DFT results

orthorhombic hafnium disilicide [Cmcm, No. 63] (Si-rich by 0.2 at.%) was studied in PBEsol + transition-state theory with r²SCAN vibrations (remark: the same calculation in r2SCAN missed its lab check on diffusion in compounds; a lower path may exist), where its E_a(Hf, ∥ c, 300 °C) for net transport, non-tracer equals 3.67 eV, its log10 of the mass-transport (non-tracer) diffusion coefficient of Hf along the c axis in cm²/s at 100 °C equals -51.4, its log10 of the mass-transport (non-tracer) diffusion coefficient of Hf along the c axis in cm²/s at 300 °C equals -34.1 and its log10 of the mass-transport (non-tracer) diffusion coefficient of Hf along the c axis in cm²/s at 400 °C equals -29.3.